DFT results

crystal; symmetry; system; theory; result
LiTi4Si4; C2/m; -; DFT-r2SCAN; calculated band gap 0.00 eV
GaSn2Br4Cl; I4/mcm; -; DFT-r2SCAN; "hole mass in the heaviest direction 2.33 mₑ; density-of-states mass of the holes 5.65 mₑ; holes' distance to the next band at their edge 0.14 eV; holes' least distance to the next band, among the states near their edge 0.00 eV; ratio of the heavier carrier's mean mass to the lighter one's 2.51; mean mass of the heavier carrier 1.97 mₑ"
GdIrSiH2; P63/mmc; element: H; a learned potential, harmonic, on a structure that the potential relaxed and DFT didn't; "lowest optical phonon at Γ (negative if imaginary) by a learned potential 95 cm⁻¹; highest phonon at Γ without the LO shift by a learned potential 1757 cm⁻¹; lowest phonon among the waves that double the cell (negative if imaginary) by a learned potential 55 cm⁻¹; most imaginary phonon (negative, or 0 if there is none) by a learned potential 0 cm⁻¹; top of the phonon spectrum by a learned potential 1758 cm⁻¹; mean phonon frequency by a learned potential 550 cm⁻¹"
Ir3ZnAl2; P4/mmm; -; DFT-r2SCAN; net magnetic moment 0.00 μB per atom
NaLiZnCl4; Pc; -; r²SCAN+rVV10; formation energy -1.79 eV per atom
RaPoO3; R3m; -; r²SCAN+rVV10; formation energy -1.99 eV per atom
RbTlBi2S4; P2/m; -; QSGW; calculated band gap 1.82 eV
RbLi3TiSe4; P-43m; temperature: 600, doping: 21; scattering in proportion to the density of states in r²SCAN with spin-orbit coupling; "Seebeck coefficient with 10²¹ electrons per cm³ at 600 K, with scattering in proportion to the density of states -117 μV/K; Seebeck coefficient with 10²¹ holes per cm³ at 600 K, with scattering in proportion to the density of states 152 μV/K"